Q: What does DFT (r2SCAN) give for Zr4Zn3 in I4/mmm, No. 139?
A: The states at the Fermi level per eV per atom of its element (Zr 4d) is 1.04 and the states at the Fermi level per eV per atom of its element (Zn 3d) is 0.012.

Q: What does DFT (r2SCAN) give for Ba5Zn4Al in P4/mmm, No. 123?
A: The states at the Fermi level per eV per atom of its element (Ba 5d) is 0.81, the states at the Fermi level per eV per atom of its element (Zn 3d) is 0.005 and the states at the Fermi level per eV per atom of its element (Al 3p) is 0.79.

Q: What does DFT (r2SCAN) give for InSnF6 in Fm-3m, No. 225?
A: The states at the Fermi level per eV per atom of its element (In 5s) is 0.11, the states at the Fermi level per eV per atom of its element (In 5p) is 0.099, the states at the Fermi level per eV per atom of its element (Sn 5s) is 0.66, the states at the Fermi level per eV per atom of its element (Sn 5p) is 0.015 and the states at the Fermi level per eV per atom of its element (F 2p) is 0.055.

Q: What does DFT (r2SCAN) give for Zr5Ge3 in P63/mcm?
A: The states at the Fermi level per eV per atom of its element (Zr 4d) is 0.59, the states at the Fermi level per eV per atom of its element (Ge 4s) is 0.005 and the states at the Fermi level per eV per atom of its element (Ge 4p) is 0.073.

Task: estimate the DFT (r2SCAN) result for AgZnGa4 in P2/c, No. 13.
Answer: states at the Fermi level per eV per atom of its element (Ag 4d) 0.068, states at the Fermi level per eV per atom of its element (Zn 3d) 0.011, states at the Fermi level per eV per atom of its element (Ga 4s) 0.096 and states at the Fermi level per eV per atom of its element (Ga 4p) 0.30

Task: estimate the DFT (r2SCAN) result for SrAg2Au in R3m, No. 160.
Answer: states at the Fermi level per eV per atom of its element (Sr 4d) 0.43, states at the Fermi level per eV per atom of its element (Ag 4d) 0.033 and states at the Fermi level per eV per atom of its element (Au 5d) 0.048

Task: estimate the DFT (r2SCAN) result for VAl8 in I4/mmm, No. 139.
Answer: states at the Fermi level per eV per atom of its element (V 3d) 1.27 and states at the Fermi level per eV per atom of its element (Al 3p) 0.25

Q: What does r²SCAN+rVV10 give for Sn3SbTe4 in I4/mmm?
A: The states at the Fermi level per eV per atom of its element (Sn 5s) is 0.021, the states at the Fermi level per eV per atom of its element (Sn 5p) is 0.26, the states at the Fermi level per eV per atom of its element (Sb 5s) is 0.012, the states at the Fermi level per eV per atom of its element (Sb 5p) is 1.06, the states at the Fermi level per eV per atom of its element (Te 5s) is 0.044 and the states at the Fermi level per eV per atom of its element (Te 5p) is 0.098.

Task: estimate the DFT (r2SCAN) result for Ni4RhGa5 in P4/mmm, No. 123.
Answer: states at the Fermi level per eV per atom of its element (Ni 3d) 0.49, states at the Fermi level per eV per atom of its element (Rh 4d) 0.39, states at the Fermi level per eV per atom of its element (Ga 4s) 0.044 and states at the Fermi level per eV per atom of its element (Ga 4p) 0.21

Task: estimate the r²SCAN+rVV10 result for Ag2Au3S3 in C2.
Answer: states at the Fermi level per eV per atom of its element (Ag 4d) 0.37, states at the Fermi level per eV per atom of its element (Au 5d) 0.23 and states at the Fermi level per eV per atom of its element (S 3p) 0.72

Task: estimate the DFT (r2SCAN) result for NiRh in C2, No. 5.
Answer: states at the Fermi level per eV per atom of its element (Ni 3d) 0.86 and states at the Fermi level per eV per atom of its element (Rh 4d) 1.09

Q: What does DFT (r2SCAN) give for Y2FeAuC in P4/mmm, No. 123?
A: The states at the Fermi level per eV per atom of its element (Y 4d) is 0.43, the states at the Fermi level per eV per atom of its element (Fe 3d) is 0.31, the states at the Fermi level per eV per atom of its element (Au 5d) is 0.055 and the states at the Fermi level per eV per atom of its element (C 2p) is 0.061.

Task: estimate the DFT (r2SCAN) result for CaY in P3m1.
Answer: states at the Fermi level per eV per atom of its element (Ca 3d) 0.34 and states at the Fermi level per eV per atom of its element (Y 4d) 0.65

Q: What does DFT (r2SCAN) give for Sr3Pd4Sn4 in Immm?
A: The states at the Fermi level per eV per atom of its element (Sr 4d) is 0.36, the states at the Fermi level per eV per atom of its element (Pd 4d) is 0.24, the states at the Fermi level per eV per atom of its element (Sn 5s) is 0.033 and the states at the Fermi level per eV per atom of its element (Sn 5p) is 0.61.

Q: What does DFT (r2SCAN) give for ordered In0.8Ga0.2Sn in Cmmm, No. 65?
A: The states at the Fermi level per eV per atom of its element (In 5s) is 0.17, the states at the Fermi level per eV per atom of its element (In 5p) is 0.28, the states at the Fermi level per eV per atom of its element (Ga 4s) is 0.13, the states at the Fermi level per eV per atom of its element (Ga 4p) is 0.28, the states at the Fermi level per eV per atom of its element (Sn 5s) is 0.085 and the states at the Fermi level per eV per atom of its element (Sn 5p) is 0.45.

Task: estimate the DFT (r2SCAN) result for ZrPd9Te2 in P4/mmm, No. 123.
Answer: states at the Fermi level per eV per atom of its element (Zr 4d) 0.40, states at the Fermi level per eV per atom of its element (Pd 4d) 0.40, states at the Fermi level per eV per atom of its element (Te 5s) 0.051 and states at the Fermi level per eV per atom of its element (Te 5p) 0.84

Q: What does DFT (r2SCAN) give for BaIr4Ge6 in I-42m, No. 121?
A: The states at the Fermi level per eV per atom of its element (Ba 5d) is 0.14, the states at the Fermi level per eV per atom of its element (Ir 5d) is 0.18, the states at the Fermi level per eV per atom of its element (Ge 4s) is 0.016 and the states at the Fermi level per eV per atom of its element (Ge 4p) is 0.17.

Task: estimate the DFT (r2SCAN) result for HfV4Ru5 in P4/mmm.
Answer: states at the Fermi level per eV per atom of its element (Hf 5d) 0.74, states at the Fermi level per eV per atom of its element (V 3d) 1.24 and states at the Fermi level per eV per atom of its element (Ru 4d) 0.54

Task: estimate the DFT (r2SCAN) result for Y2TiNbSi2 in P-4m2, No. 115.
Answer: states at the Fermi level per eV per atom of its element (Y 4d) 0.53, states at the Fermi level per eV per atom of its element (Ti 3d) 0.87, states at the Fermi level per eV per atom of its element (Nb 4d) 0.80 and states at the Fermi level per eV per atom of its element (Si 3p) 0.11

Task: estimate the DFT (r2SCAN) result for Ag6ZnAl in P4/mmm, No. 123.
Answer: states at the Fermi level per eV per atom of its element (Ag 4d) 0.047, states at the Fermi level per eV per atom of its element (Zn 3d) 0.004 and states at the Fermi level per eV per atom of its element (Al 3p) 0.59

Q: What does DFT (r2SCAN) give for Sc3P2Se in I4/mmm, No. 139?
A: The states at the Fermi level per eV per atom of its element (Sc 3d) is 0.45, the states at the Fermi level per eV per atom of its element (P 3p) is 0.063 and the states at the Fermi level per eV per atom of its element (Se 4p) is 0.054.

Task: estimate the DFT (r2SCAN) result for Ba14SrIr in Imm2, No. 44.
Answer: states at the Fermi level per eV per atom of its element (Ba 5d) 0.72, states at the Fermi level per eV per atom of its element (Sr 4d) 0.59 and states at the Fermi level per eV per atom of its element (Ir 5d) 0.19

Q: What does DFT (r2SCAN) give for Sc8C3O in R-3m, No. 166?
A: The states at the Fermi level per eV per atom of its element (Sc 3d) is 0.68, the states at the Fermi level per eV per atom of its element (C 2p) is 0.038 and the states at the Fermi level per eV per atom of its element (O 2p) is 0.011.

Q: What does DFT (r2SCAN) give for triiron aluminide in P6_3/mmc, No. 194?
A: The states at the Fermi level per eV per atom of its element (Fe 3d) is 0.46 and the states at the Fermi level per eV per atom of its element (Al 3p) is 0.29.

Q: What does DFT (r2SCAN) give for Mg16Al13 in R3m, No. 160?
A: The states at the Fermi level per eV per atom of its element (Al 3p) is 0.30.

Q: What does DFT (r2SCAN) give for YAu3Al3 in P2_1/m, No. 11?
A: The states at the Fermi level per eV per atom of its element (Y 4d) is 0.69, the states at the Fermi level per eV per atom of its element (Au 5d) is 0.076 and the states at the Fermi level per eV per atom of its element (Al 3p) is 0.35.

Q: What does DFT (r2SCAN) give for ScHf2Pd3 in P4/mmm, No. 123?
A: The states at the Fermi level per eV per atom of its element (Sc 3d) is 0.93, the states at the Fermi level per eV per atom of its element (Hf 5d) is 1.17 and the states at the Fermi level per eV per atom of its element (Pd 4d) is 0.27.

Q: What does DFT (r2SCAN) give for Pt3Au in Pm-3m?
A: The states at the Fermi level per eV per atom of its element (Pt 5d) is 0.99 and the states at the Fermi level per eV per atom of its element (Au 5d) is 0.16.

Task: estimate the DFT (r2SCAN) result for CaRh3Sn6 in Cmcm, No. 63.
Answer: states at the Fermi level per eV per atom of its element (Ca 3d) 0.20, states at the Fermi level per eV per atom of its element (Rh 4d) 0.34, states at the Fermi level per eV per atom of its element (Sn 5s) 0.058 and states at the Fermi level per eV per atom of its element (Sn 5p) 0.26

Task: estimate the DFT (r2SCAN) result for ordered NbGa0.5Al0.5 in P2_1/m, No. 11.
Answer: states at the Fermi level per eV per atom of its element (Nb 4d) 0.45, states at the Fermi level per eV per atom of its element (Ga 4s) 0.004, states at the Fermi level per eV per atom of its element (Ga 4p) 0.040 and states at the Fermi level per eV per atom of its element (Al 3p) 0.039

Task: estimate the DFT (r2SCAN) result for Ni2CoSe4 in Imma, No. 74.
Answer: states at the Fermi level per eV per atom of its element (Ni 3d) 0.50, states at the Fermi level per eV per atom of its element (Co 3d) 0.41 and states at the Fermi level per eV per atom of its element (Se 4p) 0.34

Task: estimate the DFT (r2SCAN) result for Mg6IrPd5 in Cmmm, No. 65.
Answer: states at the Fermi level per eV per atom of its element (Ir 5d) 0.25 and states at the Fermi level per eV per atom of its element (Pd 4d) 0.17